{"formula": "oxygen-vacancy–sulfur complex near the interface of an amorphous HfO2 film on amorphous In3GaZn2O8", "case": "0.1 Å deep in a-HfO2, measured from interface 1", "xc": "HSE06", "remark": "one site in one model", "net spin polarization N↑ − N↓ in charge state +2 [μ_B]": 0.00, "shortest bond length of the S atom, to O, charge state +2 [Å]": 1.67, "net atomic charge on the S atom from IAO population analysis, charge state +2 [e]": -0.12}